1. clean Cu(100), ordered monolayer of the phosphonic acid C18H39O3P (R-PO(OH)2 → RPO3* + H2, R = octadecyl), 3.94 molecules per square nanometre, with 1 in the computational cell: r2SCAN+rVV10 on rev-vdW-DF2 geometries (remark: not checked against measurements) average reaction energy per adsorbate (uncoated surface and gas as reference, negative = favourable) -3.10 eV, bare-substrate work function 4.66 eV
2. Si–N bond-breaking step in wet etching of silicon nitride by aqueous HF in the presence of H₃O⁺ (SiH-NH at one corner of a Si₄(NH)₆ cage cluster, H at the others), 3 additional explicit water molecules, 1 M preassociated etchant, associative pathway: ωB97M-V/C-PCM//B3LYP-D4 (remark: this method missed its lab check; in ωB97M-V/SMD the path only runs downhill; ωB97M-V's Si-N barriers are far below those from measured etch rates) activation free energy at 25 °C (largest rise from the reactants or any earlier minimum) 0.0 kJ mol⁻¹, per-bond log10 TST rate (rate in s⁻¹) for 1 M preassociated etchant at T = 25 °C 12.8
3. a-WO₃ vs. a-SiO₂ substrate pair (the former modeling W native oxide with 4.1 OH/nm², the latter with 4.1 OH/nm²), initial uptake of trichloro(cyclopentadienyl)hafnium with no inhibitor, 10 Pa precursor partial pressure: transition-state theory on rev-vdW-DF2//r2SCAN+rVV10 (no better than guessing on published processes) (remark: this method missed its lab check on sticking probabilities; first steps on ideal surfaces, not a film's selectivity; one patch of a glass that a learned potential made; the slab has a lower form; this approach missed its lab check on selectivity; uptake on SiO2 may be too low) lg of the uptake rate on surface-oxidised W relative to that on SiO₂, at 150 °C 0.6, lg of the uptake rate on surface-oxidised W relative to that on SiO₂, at 250 °C 0.4, lg of the uptake rate on surface-oxidised W relative to that on SiO₂, at 350 °C 0.3
4. isolated Mg⁰–Cl⁰ atom pair, pair potential normalized to the Coulomb repulsion of the bare nuclei, lowest electronic state obtained: scalar-relativistic r2SCAN (remark: not checked against measurements) V(r)/[Z₁Z₂e²/(4πε₀r)] at a separation of 1.5 Å 0.00264, V(r)/[Z₁Z₂e²/(4πε₀r)] at a separation of 1.6 Å 0.000972, V(r)/[Z₁Z₂e²/(4πε₀r)] at a separation of 1.8 Å -0.00116, V(r)/[Z₁Z₂e²/(4πε₀r)] at a separation of 2 Å -0.00224
5. gas-phase dissociation nPrNH2⁺ → CH3CH2CH2NH + H⁺, parent molecule: propylamine: ωB97M-V//ωB97X-D3(BJ) (remark: not checked against measurements) reaction energy for dissociation at 0 K 9.00 eV
6. AlMe3 adsorbed on fluorinated wurtzite ZnO(10-10), with 11.9 F per nm², coverage 0.75 × 10¹⁴ cm⁻², molecular state: RPA+rSE@PBEsol//r2SCAN+rVV10 (remark: not checked against measurements; counts from the monomer, though the vapour can be largely dimers; the surface is metastable, as it has a lower form; a bond of the surface opens) binding energy to the surface (negative if bound) -1.33 eV
7. gas-phase reaction SiHCl3 + H2O → SiCl3(OH) + H2: transition-state theory on r2SCAN-D4//PBE0-D3(BJ) (remark: not checked against measurements; the barrier from the reactants' complex may be much higher) log10(k′/s⁻¹), with k′ the pseudo-first-order rate constant at 100 Pa co-reactant and 200 °C -11.3, log10(k′/s⁻¹), with k′ the pseudo-first-order rate constant at 100 Pa co-reactant and 300 °C -8.8, log10(k′/s⁻¹), with k′ the pseudo-first-order rate constant at 100 Pa co-reactant and 400 °C -7.1
8. 16-formula-unit anatase TiO₂ cell containing 1 Y_Ti and 1 F_O, stress-free Pm cell, most stable ordering found, in the frame of the ideal anatase cell with a ≤ b: DFT-LDA (remark: the same calculation in r2SCAN+rVV10 missed its lab check; the cell is polar, so this may be a frozen ferroelectric's response; its symmetry isn't settled) soft-mode frequency (E ∥ a) 18 cm-1, soft phonon frequency for polarization along b 46 cm-1, soft-mode wavenumber along c 315 cm-1, soft-mode fraction of the ionic dielectric constant along a 0.32, ratio of the soft-mode dielectric strength to the ionic permittivity along b 0.24, ratio of the soft-mode dielectric strength to the ionic permittivity along c 0.21
9. As-doped 2H-MoSe₂ (P63/mmc) with 2.08% of Se sites substituted (6.7×10²⁰ cm⁻³), ordered uncharged dopants in a bulk layered crystal, r2SCAN+rVV10-optimized lattice of the undoped material, spin-orbit effects ignored: r2SCAN on r2SCAN+rVV10 geometries (remark: the same calculation in HSE06 missed its lab check; the sampled k-points may miss some valleys) optical effective mass of holes m*_opt 1.04 m_0, unscreened plasma frequency 0.943 eV
10. the reaction SiBr3Cl* → SiBr2Cl* + Br* on Si-terminated TiSi(210) (axes b < c < a): harmonic transition-state theory on r2SCAN+rVV10//rev-vdW-DF2 (remark: the same calculation in rev-vdW-DF2 missed its lab check on barriers; the saddle is mainly another motion than the bond's breaking) log10(kf/s⁻¹) at 200 °C 10.0, log10(kf/s⁻¹) at 300 °C 10.5, log10(kf/s⁻¹) at 400 °C 10.8, lg(k_rev/s⁻¹) at 300 °C, site-normalised, unit coverages -6.3, base-10 logarithm of the reactive sticking coefficient at 300 °C -0.5
11. one In atom on substrate-free monolayer 1H-WSe₂ with a W-centred vacancy including three of its first-shell Se atoms (cut from the top face): HSE06+rVV10 on r2SCAN+rVV10 geometries (remark: not checked against measurements; leaving the opening costs more) through-layer migration barrier for an atom landing on the upper face, relative to its landing site 0.39 eV, ΔE‡ for upward passage through the sheet, relative to the landing site on the lower face 0.29 eV, out-of-plane migration barrier through the layer, starting at the deepest site 0.57 eV
12. β-Si3N4(0001) with 6.0 OH and 6.0 NH per nm², carrying the product of O-H* + Ru(EtCp)2 → O-Ru(EtCp)* + EtCpH, reaction Ru(EtCp)* + H2 → RuH(EtCp)* + H* (with that H on an atom that held the fragment), lateral cell area 1.50 nm², under 10 Pa of gas: transition-state theory on optB88-vdW//r2SCAN+rVV10 (remark: not checked against measurements; includes a rearrangement of the surface; the slab has a lower form) kB T² d ln k/dT for the reaction from the adsorbed state at 250 °C 1.00 eV, common logarithm of the forward reaction rate coefficient (per second, from the adsorbed state) at 250 °C 3.1, log10 of forward reaction events per site per second at 250 °C, disregarding the reverse reaction -3.8
13. a CuInP2S6-type monolayer of CuInP2Se6 in its polar form, the polar form is taken with its dipole pointing up, doped by two symmetric gates, carriers at 300 K, atoms held fixed, steps are vacuum above minus below, each extrapolated to the plane midway between the outermost atoms: DFT (PBEsol) (remark: not checked against measurements) step in electrostatic potential with 10×10¹³ free holes per cm² 352.7 mV, step in electrostatic potential with 3×10¹³ free holes per cm² 344.3 mV, step in electrostatic potential with 1×10¹³ free holes per cm² 327.8 mV, ΔV (undoped) 316.0 mV, Δφ (1×10¹³ electrons/cm²) 313.3 mV, Δφ (3×10¹³ electrons/cm²) 309.4 mV
14. SiH₄(ads) → SiH₃(ads) + H(ads) on acetylacetonate-covered Ru(0001) (1.9 ligands/nm²), 1.59 nm² cell, acac: acetylacetonate: r2SCAN+rVV10//rev-vdW-DF2 (remark: the same calculation in rev-vdW-DF2 missed its lab check on clean surfaces' barriers) transition-state energy referenced to the vapor-phase reactant -2.99 eV
15. α-quartz silicon dioxide, (Hf_Si + F_O) complex, defect charge +1, C1 point symmetry: HSE06 at r2SCAN's lattice (remark: further local modes may be missing) F-Si bond distance at the defect site 1.575 angstrom
16. a shorted capacitor of polar (Pca21) Hf0.5Zr0.5O2 (001) between Al(111) electrodes, 8 cation planes thick, ordered alloy, fcc Al strained to fit the film, abrupt single-domain model, polarization counted from cubic fluorite: PBEsol with a finer k-mesh on r2SCAN+rVV10 geometries (remark: the same calculation in r2SCAN+rVV10 missed its lab check; the electrode is strained by up to 6.9%; includes any change in the interface's bonding) electron barrier change ΔΦn upon polarization switching (away from the electrode minus toward it) -0.01 eV
17. the gas-phase protolysis TiI4 + HN(CH3)2 → Ti(N(CH3)2)I3 + HI: transition-state theory with Eckart tunneling on ωB97M-V//ωB97X-D3(BJ) (remark: this method missed its lab check on rates) decadic logarithm of the reaction rate constant in cm³ per molecule per second at 100 °C in the high-pressure limit -17.4, decadic logarithm of the reaction rate constant in cm³ per molecule per second at 200 °C in the high-pressure limit -16.6, decadic logarithm of the reaction rate constant in cm³ per molecule per second at 300 °C in the high-pressure limit -16.0, decadic logarithm of the reaction rate constant in cm³ per molecule per second at 400 °C in the high-pressure limit -15.6
18. TiSi2 [Fddd], Ag on Ti's site, rich limits set by the pure elements or spontaneous vacancies, ignoring other compounds: RPBE on r2SCAN geometries (remark: not checked against measurements) defect formation energy of dissolved Ag, Ti-rich chemical potentials, bulk Ag reference 3.40 eV, defect formation energy of dissolved Ag, Si-rich chemical potentials, bulk Ag reference 1.86 eV
19. t-phase HfO₂ (space group P42/nmc) with 6.25 cation% Ti, epitaxially strained to the (001) plane of the polar phase at -2% biaxial strain, in its own lowest-energy orientation, single Hf₃₀Ti₂O₆₄ SQS: r2SCAN meta-GGA (remark: not checked against measurements; the tetragonal cell is distorted, and is tetragonal only on average) pseudocubic lattice parameter, shortest axis 4.911 angstrom, intermediate-length cell edge in the pseudocubic setting 5.137 angstrom, longest pseudocubic lattice constant 5.260 angstrom
20. single V atom on freestanding 1H-TaS₂ monolayer with an S divacancy formed by removing the top and bottom S atoms of one column: RPBE on rev-vdW-DF2 geometries (remark: the same calculation in r2SCAN+rVV10 missed its lab check) E_bind at the most favourable binding site, free-atom reference, positive when bound 4.34 eV, transition-state energy for penetration relative to the free atom -2.03 eV, energy at the most stable site relative to an adatom on the pristine sheet 0.29 eV, energy at the top of the pass-through path measured from the adatom state on the pristine monolayer 2.60 eV
21. bare TiN(100), (1-ethyl-1,4-cyclohexadiene)(ethylbenzene)ruthenium adsorbed on a full inhibitor layer of pyridine (bound by pyridine → C5H4N* + ½ H2; 4.5 per nm²), 1.78 nm² cell, gas at 10 Pa: transition-state theory on optB88-vdW//r2SCAN+rVV10 (remark: not checked against measurements; its electronic state is in doubt; with estimated vibrations) lg θeq for molecular adsorption at 250 °C, with no reactions considered -8.4
22. 4H-silicon carbide, (Oᵢ + V_Si) complex, 4H polytype, charge +1, spin 1/2, on the hexagonal site of Si, about Cs symmetry, nucleus: Si with 4 C at 1.88 to 1.89 Å, 4.59 Å from the atom with the most spin: HSE06 hybrid DFT (remark: a lower, rearranged state exists) atomic spin population (Voronoi partitioning) 0.006 electrons, atomic s spin population ρs (PAW sphere) 0.001 electrons, p-orbital spin population in the atom's PAW sphere 0.003 electrons, d-orbital spin population in the atom's PAW sphere 0.001 electrons
23. α-AlF₃ (01-12) surface with one additional AlF₃ unit on it, ligand transfer F* + SiCl4 → Cl* + SiFCl3, which hands Cl to the added Al atom (originally bonded to 5 F; already with 1 Cl in place of as many F), surface unit cell of 1.92 nm²: HSE06-D3(BJ)//r2SCAN+rVV10 (remark: r2SCAN+rVV10 missed its lab check on barriers; a lower path may exist; the barrier may be largely the molecule's release from another site) intrinsic barrier from the adsorbed state 1.28 eV, apparent activation barrier relative to the separated reactants 0.65 eV, activation energy of the reverse reaction, measured from the adsorbed products 1.60 eV, overall activation barrier including product desorption (maximum energy increase from any state to a subsequent one) 1.28 eV
24. amorphous InGaZnO_x (In/Ga/Zn molar ratio 10/1/1), In atom (bonded to 6 O; 2.97 Å from the defect) at an O vacancy holding two H (charge 0; as two H on metals; the missing O was bonded to 4 In; nearest metals In at 2.1 Å, In at 2.2 Å, In at 2.3 Å, In at 2.3 Å and In at 3.4 Å): LAK on r2SCAN geometries (remark: such values missed their lab check, which had only other elements; a learned potential made the glass) indium-115 quadrupolar coupling C_Q -177 MHz
25. Cl substituting for Rh at the Σ3 (112)[1-10] symmetric tilt grain boundary in RhAl with the CsCl structure, one solute per 0.87 nm² of boundary area: RPBE (remark: not checked against measurements) change in Griffith work of interfacial separation per solute atom (Rice-Wang, negative if embrittling), solute at the energetically preferred site on either fracture surface -4.40 eV
26. peroxo defect of charge +2 arising from hole self-trapping in noncrystalline Ga-Zn oxide (Ga:Zn molar ratio 5:1), on atoms within a few Å of an O site at the top of the valence band, originally bonded to Zn at 1.89 Å, Ga at 1.90 Å, Zn at 1.95 Å, Fermi level at the conduction band minimum, against the perfect film: HSE06 hybrid DFT (remark: a learned potential made the glass; not checked against measurements, and a related check on crystals missed; one site in one model) defect formation energy E^f[X^q] for q = +2 5.00 eV
27. Al-doped Si (Fd-3m, 3.9×10²⁰ cm⁻³, 0.781 at.% substitutional Al), neutral dopants in a periodic supercell, undoped r2SCAN lattice parameters, without SOC: r2SCAN meta-GGA (remark: the same calculation in HSE06 missed its lab check) optical effective mass of holes m*_opt 0.360 m_0, unscreened plasma frequency 1.22 eV
28. Mo on Al's site in a stack of amorphous Al2O3 between Mo(110) electrodes with 6.2 more O per nm², in a-Al₂O₃, 9.5 Å from the outermost atomic plane of the electrode at interface 2, coordinated by 4 O, 8.9×10¹³ cm⁻²: LAK (remark: one site in one model) q at EF of the electrode 0.00 e, Bader electron transfer from the defect to the electrode -0.01, charge state of the Mo atom by Bader charge partitioning 1.84 e
29. Sn on Ga's site with added H near the interface of amorphous Al2O3 on amorphous InGaZnO4, 6.9 Å into the amorphous InGaZnO4 from interface 1: HSE06 hybrid DFT (remark: one site in one model; includes a wider rearrangement of the stack; not checked against measurements) Eb(H) at EF = EV of a-InGaZnO₄ (vs. free H atom, Eb > 0 means bound) 5.83 eV, H binding energy with EF at midgap of a-InGaZnO₄ (free-atom reference, positive = bound) 4.52 eV, binding energy of H relative to a free H atom (positive if bound), Fermi level at the CBM of amorphous InGaZnO₄ 3.21 eV
30. substitutional N at the O site in a-InGaZnO with In:Ga:Zn = 4:1:1: HSE06 (relaxed in HSE06) (remark: a learned potential made the glass; not checked against measurements, and a related check on crystals missed; only 7 of 14 sites gave a value; the sites that gave a value needn't be typical) O vacancy filling energy standard deviation across sites (½N₂ as the source, initial charge 0, final charge -1, Fermi energy at the CBM) 0.43 eV
31. amorphous InGaZnO4 of low density (5.53 g/cm³), Ga atom (bonded to 4 O; 3.05 Å from the defect) at interstitial H (charge +1; as a hydroxyl; nearest metals In at 2.6 Å, In at 2.6 Å, Zn at 2.8 Å, Ga at 3.0 Å and Ga at 3.0 Å): r2SCAN meta-GGA (remark: such values missed their lab check; a learned potential made the glass) ⁷¹Ga quadrupolar coupling constant C_Q -10.7 MHz, electric-field-gradient (EFG) asymmetry η 0.55
32. clean GaAs(110), O atom (in O2; bonded to O, and to As of the surface) of reacted O3 (split into O2 (on As and Ga) and O (on Ga)), adsorbed at an areal density of 0.74/nm²: r2SCAN ΔSCF on r2SCAN+rVV10 geometries (remark: not checked against measurements; other products may be lower) initial-state contribution to the O 1s core-level shift relative to O bonded to O in gas-phase O₃ -1.06 eV